r2SCAN meta-GGA run on AlFe7(001) (I4/mmm) finished: adsorption energy of N by r2SCAN = -1.37 eV
r2SCAN+rVV10 run on Mg2HgTe3 (Cmc21) finished: energy of formation = -0.73 eV per atom
the study of a defect in HSE06 (with r2SCAN+rVV10's lattice and size correction) run on CdMgSe4Zn2 (I-42m), interstitial phosphorus finished: defect's donor level by HSE06, below the conduction-band bottom = 1.25 eV, defect's acceptor level by HSE06, above the valence-band top = 1.64 eV, defect's deepest level by HSE06, from the nearer band edge = 1.19 eV
r2SCAN+rVV10 run on stannite-type CdCu2GeTe4 finished: energy of formation = -0.20 eV per atom
r2SCAN meta-GGA run on HfTiZnN (P63mc) finished: volume = 14.3 Å³ per atom
r2SCAN meta-GGA run on FePW (Pnma) finished: volume = 11.9 Å³ per atom
r2SCAN+rVV10 run on BiIn2Te (I41/amd) (remark: 60% if the elements aren't told apart) finished: share of the equilibrium shape on its main form of face = 31 %
r2SCAN meta-GGA run on Ga3Rh4Si (R3) finished: volume = 13.8 Å³ per atom
r2SCAN+U, at the ground state's structure run on BaCl3H (P21/c) finished: estimated depth of Ce³⁺'s 5d level below the conduction band = 2.43 eV
r2SCAN meta-GGA run on B4LaRu4 (P42/n) finished: net moment = 0.00 μB per atom
r2SCAN meta-GGA run on Pd2CdAl (P4/mmm) finished: bulk modulus = 141 GPa
r2SCAN meta-GGA run on MnPd15Se32(1-10) (P-1) (remark: perhaps lowered by a distortion) finished: surface energy = 0.57 J/m²
HSE06 hybrid DFT run on aluminium vanadate (AlVO4) (Cmcm) finished: net moment = 0.00 μB per atom
DD-RSH-CAM run on forsterite (magnesium orthosilicate) (Pnma) finished: computed band gap = 9.11 eV [measured: band gap 8.7 eV (forsterite, 300 K, normal-incidence specular reflectance)]
HSE06, as a correction to r2SCAN+rVV10 run on IrO12Sc6(0001) (R-3) finished: ionisation energy by HSE06 = 7.45 eV, electron affinity by HSE06 at the most stable face = 5.34 eV
r2SCAN, with the LDA for the positron, unrelaxed run on Ba2Ga3Ge (Fmmm), vacancy: Ga2 finished: positron lifetime with Ga2 missing = 267 ps
a search for surface states (r2SCAN+rVV10) run on spinel CdSc2Se4 finished: computed reach of empty surface states into the gap = 0.00 eV, computed reach of filled surface states into the gap = 0.20 eV, computed part of the gap that surface states fill = 0.20 eV
DFT (PBEsol) run on Ga2Al3O8 (C2/m) finished: computed band gap = 0.00 eV
r2SCAN meta-GGA run on cubic antiperovskite Ca3GeO (Pm-3m) finished: density = 3.33 g/cm³, energy above competing phases = -20 meV/atom, cohesive energy = 4.34 eV/atom
the study of a defect (r2SCAN, against HSE06's band edges) run on Zn2Ga2O5 (R3m), interstitial Cl finished: defect's formation energy in mid-gap, under the growth that favours it = 3.95 eV, mid-gap cost of interstitial Cl from its element = 2.75 eV
the study of a defect (r2SCAN+rVV10, against HSE06's band edges) run on RbNa2Bi (Pmmn), interstitial Zn finished: defect's formation energy in mid-gap, under the growth that favours it = 0.53 eV, interstitial's formation energy in mid-gap, from its element = 0.47 eV
r2SCAN meta-GGA run on CuAl2-type dimolybdenum boride(103) finished: work function = 4.36 eV
r2SCAN meta-GGA run on Ir4Mg3Ta (P4/mmm) finished: shear modulus = 105 GPa, Young's modulus = 267 GPa
the study of adsorption in HSE06 (starting from r2SCAN's structures) run on NbPt2(110) (Immm) finished: adsorption energy of H by HSE06 = -0.56 eV, adsorption energy of CO by HSE06 = -1.528 eV, adsorption energy of H less that of CO by HSE06 = 0.97 eV